DFT results

When TiHf2O6 in #139 is calculated with DFT (PBEsol), the a is 3.508 Å, the lattice parameter c is 14.88 Å, the density is 9.083 g/cm³, the mean nearest-neighbour distance is 2.138 Å, the shortest Ti–neighbor distance in the first coordination shell is 2.119 Å and the maximum first-shell Ti–neighbour separation r_max is 2.119 Å. We ran SevenNet-0 (machine-learned potential) on SnPbHf2O6 in Amm2 and found that its lowest optical-branch frequency at the BZ center (negative for an imaginary mode) is -47.36 cm-1. We ran DFT (PBEsol) on magnesium silicon nitride in #187 (fixed MgGeN2 cell) and found that its mean nearest-neighbour distance is 2.024 Å and its ⟨dNN⟩ (Si site, 5-fold coordination) is 2.042 Å. We ran DFT (LDA) on Pb2SbNbO6 in #38 and found that its computed Eg is 0.50 eV. We ran DFT (PBEsol) on Ti3Fe3Sn2 in P-6m2 and found that its magnetic moment per atom is 0.58 μB per atom. We ran PBE+D3 on Ga2Al2PSb3 in Pm (+2.25% biaxial strain in the (001) plane, other dimensions held) and found that its total energy per atom referenced to zero strain is 11.04 meV atom⁻¹ and its mean in-plane normal stress in the tension-positive convention is 2.723 GPa. When Hg6S3Se2Te in #8 is calculated with DFT (PBEsol), the computed Eg is 0.00 eV. We ran PET-OMat-S (machine-learned potential) on FePdB2 in Imma and found that its compression modulus is 242 GPa. When calcite calcium carbonate is calculated with r2SCAN+D3(BJ)-ATM, the lowest optical-branch frequency at the BZ center (negative for an imaginary mode) is 92.78 cm-1, the average electronic part of the relative permittivity is 2.634, the n∞ (orientational average) is 1.623 and the birefringence n∥ − n⊥ relative to the optic axis is -0.172. As measured, it has an electronic permittivity of 2.683 (calcite, in the basal plane, extrapolated from visible refractive index, refractive index dispersion), a refractive index of 1.63 (powder, filler pigment) and a size of the birefringence of 0.17 (calcite, visible). When iron distannide in #69 (+2% uniaxial strain parallel to [001]) is calculated with DFT (PBE), the a is 5.437 Å, the cell length b is 9.234 Å, the lattice parameter c is 9.256 Å, the density is 8.383 g/cm³, the mean nearest-neighbour distance is 2.773 Å and the shortest Sn–neighbor distance in the first coordination shell is 2.799 Å. When ordered Mg0.5Hg0.5S in #160 is calculated with PET-MAD-S 1.6 (machine-learned potential), the G_VRH is 16.06 GPa, the E_VRH is 43.99 GPa, the elastic constant C11 is 83.08 GPa, the elastic constant C12 is 46.55 GPa, the elastic constant C13 is 39.53 GPa and the elastic constant C33 is 87.33 GPa. When Ti3Sr2BaO9 in #164 is calculated with DFT (PBEsol), the G_VRH is 116.2 GPa, the E_VRH is 287.7 GPa, the elastic constant C11 is 340.0 GPa, the elastic constant C12 is 105.6 GPa and the elastic constant C13 is 104.5 GPa.